Computed values

Q: What does HSE06 with spin–orbit coupling give for CdS0.875Se0.125/Hg0.5Cd0.5S on ZnSe0.5Te0.5(001)?
A: The conduction-band edge of Hg0.5Cd0.5S above that of CdS0.875Se0.125 is -0.568 eV, the valence-band edge of CdS0.875Se0.125 above that of Hg0.5Cd0.5S is -0.239 eV, the theoretical bandgap of CdS0.875Se0.125 is 1.964 eV and the theoretical bandgap of Hg0.5Cd0.5S is 1.157 eV.

Q: What does r²SCAN with hybrid band edges give for a Ge channel with an amorphous Zr0.8Hf0.2O1.22N0.52 dielectric (remark: a learned potential made the glass; this method failed its lab check)?
A: The conduction-band edge of Zr0.8Hf0.2O1.22N0.52 above that of Ge is 1.471 eV and the valence-band edge of Ge above that of Zr0.8Hf0.2O1.22N0.52 is 1.901 eV.

Q: What does r²SCAN+rVV10 give for Fe2B (101) (I4/mcm)/TlI (010) (Cmcm)?
A: The minimum atom–atom distance between film and substrate is 2.72 Å and the interfacial dipole shift is 0.55 eV.

Task: estimate the r²SCAN+rVV10 result for I4/mmm Gd2BiO2(103) on P-6m2 MoC(10-10).
Answer: interface separation energy 1.66 J/m2, minimum atom–atom distance between film and substrate 1.45 Å and contact potential across the interface -1.45 eV

Q: What does r²SCAN with hybrid band edges give for amorphous Si1O1.71N0.19 on GaSb (remark: a learned potential made the glass; this method failed its lab check)?
A: The conduction-band edge of Si1O1.71N0.19 above that of GaSb is 3.683 eV and the valence-band edge of GaSb above that of Si1O1.71N0.19 is 4.347 eV.

Q: What does r²SCAN+rVV10 with HSE06 band edges give for the ZrO2 (100) (Pca2_1)/K3OI (100) (Pm-3m) interface?
A: The valence-band edge of ZrO2 above that of K3OI is -1.21 eV and the conduction-band edge of ZrO2 above that of K3OI is 1.94 eV.

Q: What does r²SCAN with HSE06 band edges give for the Cr3Ga/β-Ga2O3 (001) interface (remark: this method failed its lab check)?
A: The φ_Bn is 0.82 eV and the φ_Bp is 3.37 eV.

Task: estimate the r²SCAN+rVV10 with HSE06 band edges result for the RhTe2/1L-SnO contact (remark: this method failed a lab check: a barrier's change between two contacts, against spectra).
Answer: φ_Bn 2.205 eV and φ_Bp 1.784 eV

Q: What does r²SCAN+rVV10 give for CaTe (100) (Fm-3m)/As2Se3 (010) (P2_1/c)?
A: The interface separation energy is 0.30 J/m2, the minimum atom–atom distance between film and substrate is 3.25 Å and the interfacial dipole shift is -0.12 eV.

Q: What does r2SCAN meta-GGA give for the CoSi/GaSb (001) interface?
A: The interfacial energy is 1.44 J/m2.

Task: estimate the r²SCAN+rVV10 result for Ru5Si3 (100) (Pbam)/ZrSiSe (001) (P4/nmm).
Answer: interface separation energy 1.59 J/m2, minimum atom–atom distance between film and substrate 2.37 Å and contact potential across the interface -0.29 eV

Task: estimate the r²SCAN+rVV10 result for LaB6 (111) (Pm-3m)/BaHfN2 (001) (P4/nmm) (remark: this method failed a lab check: work of separation).
Answer: interface separation energy 0.58 J/m2

Q: What does r²SCAN+rVV10 give for SrSn (111) (Cmcm)/Cr3Si (110) (Pm-3n)?
A: The interface separation energy is 2.52 J/m2, the minimum atom–atom distance between film and substrate is 2.64 Å and the contact potential across the interface is -0.78 eV.

Q: What does r²SCAN+rVV10 give for Pd (111) bonded to CaO (001) (rock salt type)?
A: The interfacial spacing d is 2.54 Å.

Task: estimate the r2SCAN meta-GGA result for crystalline Mo3NbN4/amorphous ZrO2, with 7 O/nm² at the interface (remark: a learned potential made the glass; this method failed its lab check).
Answer: effective work function (EWF) 5.070 eV

Q: What does a dielectric-dependent hybrid with spin–orbit coupling give for the La0.5Bi0.5ScO3/PbHfO3 heterojunction, strained to PbHf0.5Sn0.5O3 (001) (remark: this method failed a lab check: barrier for electrons)?
A: The conduction-band edge of PbHfO3 above that of La0.5Bi0.5ScO3 is -0.112 eV.

Task: estimate the HSE06 hybrid DFT result for P-4m2 InGaP2(100) [zincblende (110)] on I-42d CdSiAs2(110) (remark: not checked against measurements).
Answer: valence-band edge of InGaP2 above that of CdSiAs2 -0.21 eV and conduction-band edge of InGaP2 above that of CdSiAs2 0.13 eV

Q: What does r²SCAN+rVV10 give for TmIn3 (111) (Pm-3m)/ZrO2 (111) (Fm-3m) (remark: this method failed a lab check: work of separation)?
A: The interface separation energy is 1.05 J/m2.

Task: estimate the r²SCAN+rVV10 result for LiO (10-10) (P6_3/mmc)/SnSe (010) (Cmcm).
Answer: interface separation energy 0.28 J/m2, minimum atom–atom distance between film and substrate 2.64 Å and interfacial dipole shift -0.51 eV

Task: estimate the r2SCAN meta-GGA result for crystalline Nb3VN4/amorphous HfO2 (remark: a learned potential made the glass).
Answer: workfunction of the detached gate metal 3.022 eV and work of separation with slabs frozen at the interface geometry 1.863 J/m2

Q: What does HSE06 with spin–orbit coupling give for the In0.3125Al0.6875As/In0.6875Ga0.3125P heterojunction, strained to In0.6875Ga0.3125P (001)?
A: The conduction-band edge of In0.6875Ga0.3125P above that of In0.3125Al0.6875As is -0.422 eV, the valence-band edge of In0.3125Al0.6875As above that of In0.6875Ga0.3125P is 0.154 eV, the theoretical bandgap of In0.3125Al0.6875As is 1.900 eV and the theoretical bandgap of In0.6875Ga0.3125P is 1.632 eV.

Task: estimate the r²SCAN+rVV10 result for P-3m1 PtTe2(0001) on Cmcm Pd3Te2(021).
Answer: minimum atom–atom distance between film and substrate 2.66 Å and contact potential across the interface -0.32 eV

Task: estimate the r²SCAN+rVV10 with HSE06 band edges result for Al (001) bonded to KMgF3 (110) (cubic perovskite type).
Answer: φ_Bn 2.50 eV

Q: What does r²SCAN+rVV10 with HSE06 band edges give for the Cr (100) (Im-3m)/CaGa4O7 (100) (C2/c) interface (remark: this method failed a lab check: a barrier's change between two metals on one substrate)?
A: The φ_Bn is 0.54 eV and the φ_Bp is 3.94 eV.

Q: What does r²SCAN+rVV10 give for Ag (111) bonded to B-terminated TiB2 (0001) (aluminium diboride type)?
A: The work of interfacial separation per unit area is 2.88 J/m2, the work of adhesion (capped at twice the metal surface energy) is 2.48 J/m2, the angle of contact is 0 ° and the interfacial spacing d is 2.12 Å.

Task: estimate the r²SCAN+rVV10 with HSE06 band edges result for the PtO2 (100) (Pnnm)/Ba2ZnAs2 (010) (Ibam) interface.
Answer: valence-band edge of PtO2 above that of Ba2ZnAs2 -0.80 eV and conduction-band edge of PtO2 above that of Ba2ZnAs2 0.20 eV

Q: What does r²SCAN with hybrid band edges give for a SiGe channel with an amorphous Si0.9P0.1O2.05 dielectric (remark: a learned potential made the glass; this method failed its lab check)?
A: The conduction-band edge of Si0.9P0.1O2.05 above that of SiGe is 3.314 eV and the valence-band edge of SiGe above that of Si0.9P0.1O2.05 is 5.525 eV.

Task: estimate the r²SCAN+rVV10 result for P63/mmc Hf2S(0001) on Pmn21 Cu2ZnSiS4(110) (remark: this method failed a lab check: work of separation).
Answer: interface separation energy 2.69 J/m2

Task: estimate the r²SCAN with HSE06 band edges result for crystalline Zr3VN4/amorphous ZrO2, with 7 O/nm² at the interface (remark: a learned potential made the glass; doubtful).
Answer: φ_Bp 3.652 eV

Task: estimate the HSE06 hybrid DFT result for gold contact on InP, Au(001)/InP(001), with gallium on the indium site at the interface (1.43×10¹⁴ cm⁻²) (remark: an idealized interface; the same calculation in r2SCAN failed its lab check on Si and Ge).
Answer: substitutional impurity energy on the indium site in the bulk region of InP, referenced to the principal interface site 0.01 eV and solute energy measured from the principal interface site (substitutional for In, third InP atomic plane) 0.00 eV

Q: What does r²SCAN+rVV10 give for TmAu (110) (Pm-3m)/Ta2Te3 (20-1) (C2/m)?
A: The interface separation energy is 1.30 J/m2, the minimum atom–atom distance between film and substrate is 2.76 Å and the contact potential across the interface is -1.30 eV.

Q: What does r²SCAN+rVV10 give for Fm-3m HfB12(100) on Pna21 ZnSiN2(010)?
A: The minimum atom–atom distance between film and substrate is 1.47 Å and the interfacial dipole shift is 0.29 eV.